r2SCAN gives DyPt2Si2 (P4/nmm) a cell volume per atom of 17.1 Å³ per atom.

r2SCAN predicts that Mg2 Ru1 Zn3 (R-3m) has an E_f of -0.24 eV/atom.

HSE06 gives O5 Y2 Zr1 (Pnma) a calculated E_g^dir of 5.49 eV and a calculated band gap in the presence of spin-orbit coupling of 5.49 eV.

r2SCAN predicts that Ba2As2Se5 (P21) has a compression modulus of 26 GPa.